Calculated properties

Mn5Ge2 (space group Ibam)
functional: DFT-r2SCAN
minimum swap energy ΔE_swap over pairs of unlike atoms: 1.97 eV

trigonal Fe2Ag3B (space group P-3m1, trigonal), elements: metals
functional: DFT-r2SCAN
minimum swap energy ΔE_swap over pairs of unlike atoms: 1.78 eV

Li3AcAs2 (space group P-3m1), elements: metals
functional: DFT-r2SCAN
minimum swap energy ΔE_swap over pairs of unlike atoms: 2.50 eV

β-ZrSi (space group Cmcm), elements: metals
functional: DFT-r2SCAN
minimum swap energy ΔE_swap over pairs of unlike atoms: 5.67 eV

cubic ordered InAs0.875P0.125 (space group F-43m, cubic)
functional: r²SCAN+rVV10
minimum swap energy ΔE_swap over pairs of unlike atoms: 2.72 eV

cubic Ru2TiGe (space group Fm-3m, cubic)
functional: DFT-r2SCAN
minimum swap energy ΔE_swap over pairs of unlike atoms: 1.57 eV

monoclinic MnSiTe3 (space group Cc, monoclinic)
functional: DFT-r2SCAN
minimum swap energy ΔE_swap over pairs of unlike atoms: 1.05 eV

monoclinic Ag2Cd2InV3O12 (space group Cc, monoclinic), elements: metals
functional: DFT-r2SCAN
minimum swap energy ΔE_swap over pairs of unlike atoms: 0.04 eV

B2 MnNi, elements: metals
functional: DFT-r2SCAN
minimum swap energy ΔE_swap over pairs of unlike atoms: 1.44 eV

hexagonal MnFeP (space group P-62m, hexagonal), elements: metals
functional: DFT-r2SCAN
minimum swap energy ΔE_swap over pairs of unlike atoms: 0.70 eV

monoclinic Cr2Ti2O7 (space group P21/c, monoclinic)
functional: r²SCAN+U
minimum swap energy ΔE_swap over pairs of unlike atoms: -1.03 eV

Ba4TiBi4 (space group P-43n), elements: metals
functional: r²SCAN+rVV10
minimum swap energy ΔE_swap over pairs of unlike atoms: 3.58 eV

orthorhombic OsAsP (space group Pbca, orthorhombic)
functional: DFT-r2SCAN
minimum swap energy ΔE_swap over pairs of unlike atoms: 2.08 eV

hexagonal CsBiTe2 (space group P63/mmc, hexagonal), elements: metals
functional: r²SCAN+rVV10
minimum swap energy ΔE_swap over pairs of unlike atoms: 2.24 eV

tetragonal Hf5Si3 (space group I4/mcm, tetragonal)
functional: DFT-r2SCAN
minimum swap energy ΔE_swap over pairs of unlike atoms: 3.35 eV

cubic MnCo (space group Pm-3m, cubic), elements: metals
functional: DFT-r2SCAN
minimum swap energy ΔE_swap over pairs of unlike atoms: -0.43 eV

trigonal SrAl2Ge2 (space group P-3m1, trigonal), elements: metals
functional: DFT-r2SCAN
minimum swap energy ΔE_swap over pairs of unlike atoms: 2.22 eV

cubic Tb4ReGa12 (space group Im-3m, cubic)
functional: DFT-r2SCAN
minimum swap energy ΔE_swap over pairs of unlike atoms: 1.32 eV

orthorhombic RaHfS3 (space group Pnma, orthorhombic), elements: metals
functional: r²SCAN+rVV10
minimum swap energy ΔE_swap over pairs of unlike atoms: 5.09 eV

RaAg2SnS4 (space group I222), elements: metals
functional: DFT-r2SCAN
minimum swap energy ΔE_swap over pairs of unlike atoms: 1.34 eV

tetragonal Ir5Sn7 (space group I4mm, tetragonal)
functional: DFT-r2SCAN
remark: another defect is cheaper
minimum swap energy ΔE_swap over pairs of unlike atoms: 3.11 eV

tetragonal GaAs (space group P42/mnm, tetragonal), elements: metals
functional: DFT-HSE06
minimum swap energy ΔE_swap over pairs of unlike atoms: 2.60 eV

triclinic Mg5TeSe3S (space group P1, triclinic)
functional: DFT-r2SCAN
remark: another defect is cheaper
minimum swap energy ΔE_swap over pairs of unlike atoms: 6.93 eV

cubic Laves phase CaNi2, elements: metals
functional: DFT-r2SCAN
minimum swap energy ΔE_swap over pairs of unlike atoms: 2.78 eV

FeWN2 (space group P63/mmc), elements: metals
functional: DFT-r2SCAN
minimum swap energy ΔE_swap over pairs of unlike atoms: 2.55 eV

MgZn2-type YRu2, elements: metals
functional: DFT-r2SCAN
minimum swap energy ΔE_swap over pairs of unlike atoms: 3.15 eV

full-Heusler Co2FeGe, elements: metals
functional: DFT-r2SCAN
minimum swap energy ΔE_swap over pairs of unlike atoms: 0.90 eV

tetragonal ThAl4C4 (space group I4/m, tetragonal), elements: metals
functional: DFT-r2SCAN
minimum swap energy ΔE_swap over pairs of unlike atoms: 5.24 eV

orthorhombic TcAl6 (space group Cmcm, orthorhombic), elements: metals
functional: DFT-r2SCAN
minimum swap energy ΔE_swap over pairs of unlike atoms: 1.76 eV

cubic Ni2Zn3Si (space group Fd-3m, cubic), elements: metals
functional: DFT-r2SCAN
minimum swap energy ΔE_swap over pairs of unlike atoms: 1.09 eV

hexagonal BaPtSb (space group P-6m2, hexagonal), elements: metals
functional: r²SCAN+rVV10
minimum swap energy ΔE_swap over pairs of unlike atoms: 1.37 eV

trigonal W3Te2Se4 (space group P3m1, trigonal), elements: metals
functional: r²SCAN+rVV10
minimum swap energy ΔE_swap over pairs of unlike atoms: 7.49 eV